| Formula | Case | Functional | Remark | Reaction enthalpy at 298 K [eV] |
|---|---|---|---|---|
| reaction NiCp2(g) + 5 H2(g) → Ni(s) + 5 C2H4(g) | - | ωB97M-V with measured sublimation enthalpies | this method missed its lab check | -0.91 |
| reaction Ni(dmap)2(g) + Al(CH3CH(CH2)CH3)3(g) → NiAl(s) + 2 CH3N(CH3)CH2C(CH3)O(g) + 3 CH3C(CH2)CH3(g) + 5/2 H2(g) | dmap: 1-dimethylamino-2-propoxide | ωB97M(2) with measured sublimation enthalpies and rev-vdW-DF2's formation energy of the solid | the same calculation in ωB97M-V missed its lab check | 2.38 |
| reaction Ru(dmbd)(CO)3(g) + Al(CH3)3(g) → RuAl(s) + 9/4 CHCCCH(g) + 3 CO(g) + 29/4 H2(g) | dmbd: 2,3-dimethylbutadiene | CCSD(T) with measured sublimation enthalpies and rev-vdW-DF2's formation energy of the solid | - | 11.58 |
| reaction 2 Co(iPr-amd)2(g) + 11 Al(CH3)3(g) + 19/2 H2(g) → Co2Al9(s) + 2 AlH2(iPr-amd)(g) + 6 CH3CHCH2(g) + 4 HCN(g) + 27 CH4(g) | iPr-amd: N,N'-diisopropylacetamidinate | ωB97M-V with measured sublimation enthalpies and rev-vdW-DF2's formation energy of the solid | this method missed its lab check | -11.20 |
| reaction Sc(N(CH3)2)3(g) + 3 SiH2I2(g) → ScSi(s) + 2 SiHI3(g) + 3 CH3NCH2(g) + 7/2 H2(g) | - | ωB97M(2) with measured sublimation enthalpies and rev-vdW-DF2's formation energy of the solid | the same calculation in ωB97M-V missed its lab check | 2.10 |
| reaction Mo(PhMe)2(g) + 20 CH3CH(CH3)OH(g) → Mo(s) + 20 CH3C(CH3)O(g) + 14 CH4(g) | - | CCSD(T) with measured sublimation enthalpies | - | -1.22 |
| the reaction Ir(hfac)(CO)2(g) + 15/2 N2O(g) → Ir(s) + 5/2 CF2O(g) + 9/2 CO2(g) + 15/2 N2(g) + HF(g) | hfac: hexafluoroacetylacetonate | ωB97M-V with measured sublimation enthalpies | this method missed its lab check | -24.08 |